Calculated properties

compound  symmetry  system  theory  remark  result
bare (110)-oriented GaAs substrate  -  etch step *GaBr + HBr(g) → *GaBr-Br + H (on 1 As), where Br is shared with Ga (HBr splitting its H-Br bond; once the site has reacted with 1 HBr), 1.35 nm² cell  r2SCAN+rVV10  -  ΔZPE for reactant adsorption 0.02 eV; zero-point term in the energy of reaction, referenced to the separated reactants 0.07 eV
Rh(100) + 3.5 Br/nm² (adsorbed on the bare surface)  -  1.15 nm² cell  r2SCAN+rVV10  its electronic state is in doubt; this method missed its lab check on level shifts  electronic work function 4.69 eV; Φ(modified) − Φ(unmodified) -0.52 eV
monoclinic InGaZnO4  #10  substitutional Li on the Zn site next to substitutional Mg on the Zn site (LiZn–MgZn), Ga and Zn ordered in rows, charge +1, spin 1, about Cs symmetry, nucleus: Zn with 4 O at 1.96 to 2.04 Å, 2.04 Å from the atom with the most spin, mean of 2 alike  r2SCAN on HSE06 geometries  -  ⁶⁷Zn quadrupolar coupling constant CQ 13.2 MHz; local spin population from Voronoi analysis 0.003 electrons
interstitial C near the interface of SiO2 on the polar faces of 4H-SiC (model 3)  -  0.6 Å into the amorphous SiO2 from interface 2, the C face, (000-1), of 4H-SiC against SiO2, bonded to 1 C + 1 O at charge +2, bonded to 1 C + 1 H + 2 Si at charge -2, Fermi level at the VBM of 4H-SiC, against graphite  HISS  one site in one model; the defect moves or rebonds away from this site; not checked against measurements  E^f (q = -2) 9.85 eV
lone Pt adatom at a step of Ag(100) whose edge runs along a close-packed row  -  -  transition-state theory on RPBE with r2SCAN+rVV10's prefactor  the same calculation in r2SCAN+rVV10 missed its lab check on barriers; the adatom is metastable, as it's lower once it enters or rearranges the surface  k_hop,down per path (T = 25 °C) 1.3e-08 s⁻¹; k_hop,down per path (T = 100 °C) 0.00015 s⁻¹; k_hop,down per path (T = 250 °C) 6.6 s⁻¹; k_hop,down per path (T = 400 °C) 2500 s⁻¹
zinc-blende GaP  F-43m  Cd on Ga's site next to a vacancy of P, in its lowest form at each charge  r2SCAN  the spin is unsure; not checked against measurements  lowest eigenvalue of the elastic dipole tensor in charge state -2, with the Fermi level at the VBM (positive for lattice expansion) -13.2 eV; intermediate principal double-force moment of the defect (elastic dipole, positive = expansive), charge -2, Fermi level at the top of the valence band -11.6 eV; maximum eigenvalue of the elastic dipole tensor Pij for q = -2 and EF = E_VBM (positive = expansive) 1.9 eV
wurtzite BeO  #186  Ar interstitial defect (Ar_i), in the lowest form on its migration path  HSE06  a rival form or path lies close; not checked against measurements  defect relaxation volume for q = 0 22.6 Å3
Cu  Fm-3m  Zn-Cl pair (Zn on Cu's site and Cl on Cu's site), 108-site supercell, 4.39 Å apart, on lattice sites 4.37 Å apart, sharing 2 host neighbours  r2SCAN  this method missed its lab check on indium's pairs in Cu and Ag  Eb (positive if bound) -0.011 eV
Se-doped BP (F-43m, 3.12% of P sites substituted, 1.3×10²¹ cm⁻³)  -  periodic array of neutral dopants, at the undoped r2SCAN lattice  r2SCAN  not checked against measurements  (EF − E_CBM)_SOC − (EF − E_CBM)_noSOC for the rigid-band pristine host with the same number of electrons 0.000 eV
clean (110) facet of NiAl  -  ordered monolayer of the phosphonic acid C12H24F3O3P (R-PO(OH)2 → RPO3H* + ½ H2, R = 12,12,12-trifluorododecyl), 2.89 molecules per nm², 1 per cell  rev-vdW-DF2  this kind of calculation missed its lab check; such changes were mostly too negative  work function difference (coated minus uncoated) -1.14 eV
WBr5 adsorbed on (112)-oriented, Si-terminated tetragonal WSi2 after prior adsorption of 5.6 I atoms/nm²  -  1.24 nm² cell  optB88-vdW//rev-vdW-DF2  the same calculation in rev-vdW-DF2 missed its lab check on clean surfaces; the surface itself rearranges; the layer has a lower arrangement that the search missed; may include a further rebuilding of the surface; it binds differently on the clean surface  adsorption energy difference from the bare surface (positive if weaker) 2.60 eV
beta-Ga2O3  #12  substitutional Mg on the Ga site next to substitutional Si on the Ga site (MgGa–SiGa), charge +1, spin 1/2, on the Ga site with 4 O at a mean 1.84 Å and the Ga site with 6 O at a mean 2.00 Å, about C1 symmetry, nucleus: O with 3 Ga at 1.85 to 1.94 Å, 2.72 Å from the atom with the most spin  r2SCAN on HSE06 geometries  in a test radical the isotropic part was over 25% off the all-electron value  ¹⁷O isotropic hyperfine coupling constant -10.8 MHz; anisotropic ¹⁷O hyperfine coupling constant b (A∥ = a + 2b) -11.4 MHz
In2O3 (amorphous)  -  O atom (bonded to 4 In; 2.70 Å from the defect) at interstitial H (charge +1; as a hydroxyl; nearest metals In at 2.6 Å, In at 2.6 Å, In at 2.6 Å, In at 2.7 Å and In at 2.8 Å)  r2SCAN  not checked against measurements; a learned potential made the glass; without the cell's charged background, about 0.2 eV higher per unit of positive charge; with the core hole its sign may differ  initial-state O 1s core-level binding energy shift relative to the O average in the defect-free film 0.61 eV; initial-state O 1s core-level binding energy shift relative to the same atom in the defect-free structure 0.32 eV
solid Zr(C11H19O4)2(NMe2)2 (C11H19O4 has SMILES CC(C)(C)OC(=O)C=C([O-])OC(C)(C)C)  -  molecular crystal, space group P-1, 4 formula units per primitive cell, hypothetical packing copied from the Ti analogue  r2SCAN+rVV10//rev-vdW-DF2  the same calculation in rev-vdW-DF2 missed its lab check on differences between like compounds  electronic sublimation energy (no vibrational corrections) 146.4 kJ mol⁻¹; sublimation enthalpy at 298 K from the static energy with a −2RT correction 141.5 kJ mol⁻¹
amorphous In-Zn-O with In:Zn = 1:2  -  O atom (bonded to 1 In and 3 Zn; 3.85 Å from the defect) at interstitial H (charge -1; as H on metal; nearest metals Zn at 1.6 Å, Zn at 1.9 Å, In at 2.2 Å, Zn at 3.0 Å and In at 3.4 Å)  r2SCAN  not checked against measurements; a learned potential made the glass; usually not the lowest form at this charge; without the cell's charged background, about 0.2 eV higher per unit of positive charge; with the core hole its sign may differ  initial-state O 1s core-level binding energy shift relative to the O average in the defect-free film -0.24 eV; initial-state O 1s core-level binding energy shift relative to the same atom in the defect-free structure 0.03 eV
gaseous SiH2(NHMe2)  -  name: (dimethylamine)dihydridosilicon  G0W0@ωB97X-D3(BJ)//ωB97X-D3(BJ)  -  BE of occupied level 1 (levels counted from the highest, degeneracies grouped) 7.4 eV; BE of occupied level 2 (levels counted from the highest, degeneracies grouped) 10.7 eV; BE of occupied level 3 (levels counted from the highest, degeneracies grouped) 11.8 eV; BE of occupied level 4 (levels counted from the highest, degeneracies grouped) 14.4 eV; BE of occupied level 5 (levels counted from the highest, degeneracies grouped) 15.1 eV; BE of occupied level 6 (levels counted from the highest, degeneracies grouped) 15.2 eV
amorphous Ga-Zn-O with Ga:Zn = 5:1  -  Ga atom (bonded to 4 O at 1.79 to 1.88 Å) (the lower in coupling of 2 such), defect-free, quenched sample 8  r2SCAN  such values missed their lab check; a learned potential made the glass  ⁷¹Ga QCC (C_Q) -18.5 MHz; quadrupolar asymmetry 0.66
the aqueous oxidation of the Ge-Ge bond of GeH2(OH)-GeH3 (a cluster model of germanium) by H2SO5  -  3 further explicit waters, etchant at 1 mol/L, its parts already together, multistep oxidation  ωB97M-V/SMD//B3LYP-D4  this method missed its lab check; probably too high, as this functional overestimates saddles with a long O-O bond  Gibbs energy of the third transition state relative to the separated reactants (2 Ge-O bonds form, Ge-Ge breaks, O-O breaks and H transfer, 25 °C) 116.3 kJ/mol
amorphous InGaZnO_x (In/Ga/Zn molar ratio 2/3/1)  -  O atom (neighbours Zn at 1.91 Å (which has 4 O), In at 2.09 Å (5 O), In at 2.11 Å (5 O); 2.46 Å from the defect) at an O vacancy (charge 0; the missing O was bonded to 2 In and 1 Ga; nearest metals Ga at 1.5 Å, In at 1.7 Å, In at 2.5 Å, Ga at 2.8 Å and Zn at 3.1 Å)  HSE06 ΔSCF on r2SCAN geometries  not checked against measurements; a learned potential made the glass  ΔEB(O 1s) with respect to the pristine-film O average -0.08 eV
Si  -  substitutional Sn dopant next to a Cr interstitial defect (Sn_Si–Cr_i), charge +1, spin 5/2, about C2v symmetry, nucleus: Cr with 9 Si at 2.48 to 2.78 Å and 1 Sn at 2.84 Å, part of the defect and with the most spin  DD-PBE0 on HSE06 geometries  transition-metal guests' couplings missed their lab check; the orbital term is left out, and may be large  isotropic ⁵³Cr hyperfine coupling constant 14.8 MHz; anisotropic hyperfine constant b of ⁵³Cr (A∥ = a + 2b) 0.03 MHz
bixbyite Y2O3  -  substitutional N on the O site next to substitutional N on the O site (NO–NO), charge +4, C1 symmetry, local vibrational mode: the only one, mainly a stretch of N-N  PBEsol at r2SCAN's lattice  its lab check passed, but had no case like this  harmonic wavenumber 2061 cm⁻¹
amorphous Ga-Zn oxide (Ga:Zn = 1:1)  -  O atom (bonded to 2 Ga and 1 Zn; 3.18 Å from the defect) at an O vacancy (charge 0; the missing O was bonded to 1 Ga and 2 Zn; nearest metals Ga at 1.4 Å, Zn at 1.5 Å, Zn at 1.8 Å, Ga at 3.3 Å and Ga at 3.4 Å)  LAK on r2SCAN geometries  such values missed their lab check; a learned potential made the glass  ¹⁷O quadrupolar coupling constant C_Q 3.87 MHz
Cu on Si's site near the interface of pseudomorphic Si0.75Ge0.25 on Si(001)  -  2.0 Å into the Si0.75Ge0.25 from interface 1, at a site bonded to 4 Si  r2SCAN  one site in one model; shallow levels aren't counted  stable charge state q at EF = EV (Si0.75Ge0.25) 0.00 e; stable defect charge state at EF = EC of Si0.75Ge0.25 -2 e
the reaction HCOOH* → HCOO* + H* on Mo(321) precovered with 2.7 CH2CHCH2 per nm²  -  1.11 nm² cell  r2SCAN+rVV10//rev-vdW-DF2  the same calculation in rev-vdW-DF2 missed its lab check on clean surfaces' barriers  forward activation barrier from the adsorbed reactant 0.29 eV; Ea of the reverse step, with the products adsorbed apart as the reference 1.62 eV; ETS(covered) − ETS(clean), both relative to the gas phase -0.16 eV